optB88-vdW//r2SCAN+rVV10 gives the reaction O-H* + HfCl4 → O-HfCl3* + HCl at a full inhibitor layer of phenol (bound by phenol + OH* → C6H5O* + H2O; 4.1 per nm²), less one molecule per cell, on amorphous SiO2 with 4.1 OH per nm² (1.45 nm² cell) (remark: not checked against measurements; one patch of a glass that a learned potential made; the slab has a lower form) a ΔE‡ relative to the separated reactants of 0.63 eV, a reaction barrier from the adsorbed state of 1.39 eV, an increase in TS energy caused by the inhibitor, relative to the uninhibited surface, each at its best site of 1.32 eV, an energy of the adsorbed products relative to the separated reactants of 0.06 eV and an overall reaction energy, separated reactants to separated products of 0.06 eV.

rev-vdW-DF2//r2SCAN+rVV10 predicts that the reaction MoOF3* + H2 → MoHOF2* + HF on amorphous Al2O3 surface of 7.2 OH/nm² carrying the O-MoOF3* product of the MoOF4 step O-H* + MoOF4 → O-MoOF3* + HF (surface cell area 1.11 nm²) (remark: not checked against measurements; one patch of a glass that a learned potential made; the slab has a lower form) has an energy of the adsorbed products relative to the separated reactants of 1.07 eV, an overall reaction energy, separated reactants to separated products of 1.29 eV and a product desorption energy of 0.23 eV.

r2SCAN+rVV10 gives the reaction Ru(acac)2(CO)2 → Ru(acac)2(CO)* + CO* (Ru(acac)2(CO)2 = bis(acetylacetonato)dicarbonylruthenium) at a full inhibitor layer of acetylacetone (enol) (bound by Hacac → C5H7O2* + ½ H2; 2.5 per nm²) on clean Ru(0001) (surface cell area 1.57 nm²) (remark: not checked against measurements; a higher saddle may lie on the way; from a constrained structure, not a true saddle) a ΔE‡ relative to the separated reactants of 0.24 eV, a reaction barrier from the adsorbed state of 1.43 eV and an increase in TS energy caused by the inhibitor, relative to the uninhibited surface, each at its best site of 4.05 eV.

transition-state theory on r2SCAN+rVV10 gives the reaction [C8H17S]* + HfCp(NMe2)3 → NMe2* + [C8H17S]Hf(C5H5)(NMe2)2 (HfCp(NMe2)3 = (cyclopentadienyl)tris(dimethylamido)hafnium) at a full inhibitor layer of 1-octanethiol (bound by OctSH + OH* → C8H17S* + H2O; 4.2 per nm²), less one molecule per cell, on a-HfO2 (6.7 OH/nm²) (cell footprint 1.19 nm², gas pressure set to 10 Pa) (remark: not checked against measurements; from a constrained structure, not a true saddle; one patch of a glass that a learned potential made; the separated products may be too high; with estimated vibrations) a log10 of the net rate per site in s⁻¹ at 150 °C, for this reaction in the absence of competing ones of -12.5, a log10 of the net rate per site in s⁻¹ at 250 °C, for this reaction in the absence of competing ones of -11.5 and a log10 of the net rate per site in s⁻¹ at 350 °C, for this reaction in the absence of competing ones of -10.8.

RPBE//r2SCAN+rVV10 gives H2O adsorbed on a full inhibitor layer of octylphosphonic acid (bound by OctPO3H2 → PC8H18O3* + ½ H2; 5.4 per nm²) on clean W(110) (surface cell area 1.48 nm²) (remark: r2SCAN+rVV10 missed its lab check on layers' densities and losses) an E_ads of the molecule (negative = bound) of 0.50 eV.

transition-state theory on rev-vdW-DF2//r2SCAN+rVV10 predicts that the reaction [C6H6N]* + Mo(PhEt)2 → [C6H6N]Mo(PhEt)* + PhEt (Mo(PhEt)2 = bis(ethylbenzene)molybdenum) at a full inhibitor layer of aniline (bound by aniline → C6H6N* + ½ H2; 4.5 per nm²), less one molecule per cell, on clean TiN(100) (cell footprint 1.78 nm², gas pressure set to 10 Pa) (remark: not checked against measurements; a higher saddle may lie on the way; a structure isn't fully relaxed; no saddle was found; the products lie above the transition state; with estimated vibrations) has a log10 of the reaction probability at 250 °C of -12.8.

r2SCAN+rVV10 predicts that the reaction HfCl4 → HfCl3* + Cl* at a full inhibitor layer of pinacolborane (bound by HBpin → BC6H12O2* + ½ H2; 2.7 per nm²), less one molecule per cell, on clean Cu(111) (surface cell area 1.48 nm²) (remark: an unconfirmed saddle; the inhibitors move aside, over an unknown barrier) has a reacting Hf–Cl bond distance at the saddle point of 3.20 angstrom and a reacting Cl–Cu bond distance at the saddle point of 2.37 angstrom.

transition-state theory on r2SCAN+rVV10 predicts that MoO2Cl2 adsorbed on a full inhibitor layer of butanethiol (bound by BuSH + NH2* → C4H9S* + NH3; 3.4 per nm²), less one molecule per cell, on NH2/H-terminated Si(100)-(2×1) (one of each per dimer, all NH2 on the same side of the dimer row) (cell footprint 1.18 nm², gas pressure set to 10 Pa) (remark: not checked against measurements; with estimated vibrations) has a log10(θ) at adsorption-desorption equilibrium for the intact molecule, 400 °C, reactions ignored of -3.6.